Calculated properties

Q: What does a mean-field microkinetic model on RPBE//rev-vdW-DF2 (worse than guessing on published processes) give for ABC-type thermal ALD of Rh on Rh(111) (A = CpRh(CO)2, B = HI, C = H2) (doses: 10 Pa for 2 s then 100 Pa for 10 s then 100 Pa for 10 s, with 5 s purges) (remark: this model missed its lab check; the model has no sink for the precursor's carbon, so any that stays limits growth; no growth of Rh, with solid C favoured; that may be false, as this functional puts deposition too far uphill; a gap in growth may be false, as a full layer can jam in the model)?
A: The net number of Rh atoms deposited per unit area per cycle at 100 °C is 0.00 atoms/nm².